{"formula": "BaSrLa₈Mg₂ intermetallic", "sg": "I4/mmm, #139", "xc": "r2SCAN", "cell volume per atom [Å³ per atom]": 38.4}
{"formula": "K2MgZrSeS3", "sg": "Pm", "xc": "r2SCAN", "cell volume per atom [Å³ per atom]": 23.9}